First-principles data

Task: estimate the HSE06 on r2SCAN geometries result for an O vacancy (charge +1; the missing O was bonded to 3 In and 1 Zn; nearest metals In at 2.1 Å, In at 2.3 Å, In at 2.4 Å, Zn at 2.4 Å and Zn at 3.0 Å) in am-InGaZnO₄ (remark: not checked against measurements; a learned potential made the glass; it may ionize in a larger cell; this form is never the stable one in HSE06).
Answer: overall ESR hyperfine broadening from In, Ga and H nuclei (standard deviation σ) 357.1 mT, standard deviation of the full EPR spectrum due to In, Ga and H hyperfine splittings excluding the largest-contributing nucleus 59.7 mT and unpaired-spin participation ratio relative to the cell size (about 170 atoms) 0.052

Task: estimate the r2SCAN+rVV10 result for polar orthorhombic (Pca21) HfO₂ with Y on 3.12% of the cation sites and Nb on 3.12% of the cation sites (stress-free, one quasi-random Hf30YNbO64 cell, uniform polarization reversal through the tetragonal structure).
Answer: mean anion displacement between the two polarization states, relative to the cations 0.572 Å and Z* of an anion averaged over its travel -1.95 e

Q: What does r2SCAN+rVV10 give for a freestanding (010)-oriented antipolar Pbca Hf₀.₅Zr₀.₅O₂ thin film with a thickness of 6 cation layers (indexed on a 10.0 × 5.2 × 5.1 Å cell, Hf and Zr in alternate planes, at -3% biaxial strain, bare) (remark: not checked against measurements)?
A: The surface energy per unit area (mean of both faces, relative to the equally strained crystal) is 2.2 J/m^2, the energy with respect to strain-free monoclinic bulk (P21/c) is 645.9 meV per cation, the excess energy of the equally strained parent bulk over the zero-strain bulk monoclinic polymorph (P21/c) is 96.5 meV per cation and the magnitude of the vacuum potential step across the slab is 0.02 eV.

Q: What does r2SCAN+rVV10 give for wurtzite AlN co-doped with B (4.17% of cation sites) and Lu (4.17% of cation sites) (stress-free, one quasi-random Al44B2Lu2N48 cell)?
A: The mean BEC of Al perpendicular to c is 2.55 e, the mean BEC of Al along c is 2.70 e, the mean BEC of B perpendicular to c is 2.45 e, the mean BEC of B along c is 2.30 e, the mean BEC of Lu perpendicular to c is 2.80 e and the mean BEC of Lu along c is 2.98 e.

Task: estimate the r2SCAN+rVV10 result for the etch step (*Si)2(*SiCl)GeCl → the surface without it + GeCl2(g) (GeCl2 leaving, with its neighbour's Cl) on Si0.5Ge0.5(100)-(2×1), with one Cl on each dimer atom (at a site where one Ge atom starts bonded to Cl at 2.16, Si at 2.40, Si at 2.41, Si at 2.46 Å, 1.22 nm² cell) (remark: for the first to leave a perfect terrace; one random arrangement of the alloy; other bonds change too).
Answer: zero-point correction to the reaction energy to the separated products -0.10 eV

Q: What does BEEF-vdW on rescaled rev-vdW-DF2 geometries give for inward diffusion of B at the Co/Si-terminated CoSi(100) surface (1.3 B atoms/nm², from its most stable site on the surface to that up to 2.15 Å deep) (remark: not checked against measurements; run without spin, though it may be magnetic)?
A: The Ea (overall, without ZPE) is 0.63 eV.

Task: estimate the transition-state theory on rev-vdW-DF2//r2SCAN+rVV10 result for Mo(CO)6 adsorbed on 0.50 ML O/Mo(110) in the (2×1) phase (3-fold hollow sites) (1.12 nm² cell, gas at 10 Pa) (remark: not checked against measurements).
Answer: base-10 logarithm of the equilibrium fractional coverage of the intact adsorbate at 250 °C, without reactions -10.0

Task: estimate the rev-vdW-DF2 result for subsurface F_i in CuAl₂(001) (θ phase, Al termination) (the most weakly bound atom of an adsorbed layer of 5.5 F atoms/nm² (4 per cell), with the others left on the surface, most stable site up to 2.15 Å deep).
Answer: maximal host-lattice displacement u_max produced jointly by all F atoms in the cell 0.65 Å and energy cost of the host-lattice distortion caused by all F atoms in the cell together 1.38 eV

Task: estimate the RPBE//rev-vdW-DF2 result for the reaction CHC* + O* → C2* + OH* on W(110).
Answer: activation barrier with respect to the separately adsorbed reactants 1.91 eV

Q: What does ωB97M-V/SMD//B3LYP-D4 with no outer waters give for the aqueous [Ru(NH₃)₄(OH)(H₂O)]⁺ ion (octahedral, singlet)?
A: The lowest Wiberg bond order from Ru to ammonia is 0.35, the highest Wiberg bond order from Ru to ammonia is 0.42, the Wiberg index W_Ru–OH is 0.34 and the Ru–O(water) Wiberg bond order is 0.22.

Task: estimate the DFT-r2SCAN result for LiTaO3 (R3c) (LiNbO3-type structure, in compression along [10-10], other stresses relaxed) (remark: past the first instability in r2SCAN).
Answer: true stress in compression at 18% strain 49.7 GPa, true stress in compression at 20% strain 55.0 GPa, true stress in compression at 21% strain 55.3 GPa and true stress in compression at 21.5% strain 55.0 GPa

Q: What does optB88-vdW//rev-vdW-DF2 give for the elementary step RuOF* → RuF* + O* on N-covered Ru(0001) with 5.9 preadsorbed N atoms per nm² (1.02 nm² cell) (remark: the same calculation in rev-vdW-DF2 missed its lab check on clean surfaces' barriers)?
A: The activation energy from the adsorbed reactant is 0.17 eV, the reverse barrier referenced to the products adsorbed separately is 0.61 eV and the TS energy shift, covered minus clean surface, gas-referenced is 0.94 eV.